At the PBEsol level, SnCuPd2 (space group P4/mmm) (on the lattice of Pd2AgSn) shows a lowest Γ-point phonon frequency excluding acoustic modes (imaginary reported as negative) of 63.45 cm⁻¹. At the PBEsol level, Mo2WGe2 (space group P4/mbm) shows a lowest Γ-point phonon frequency excluding acoustic modes (imaginary reported as negative) of -85.99 cm⁻¹. According to PET-MAD-S 1.6 (machine-learned potential), Rb2AsSiH (space group P21/m) has a lowest Γ-point phonon frequency excluding acoustic modes (imaginary reported as negative) of 49.90 cm⁻¹. At the PBEsol level, Tl4MoS4 (space group P-43m) shows a lowest Γ-point phonon frequency excluding acoustic modes (imaginary reported as negative) of 19.23 cm⁻¹.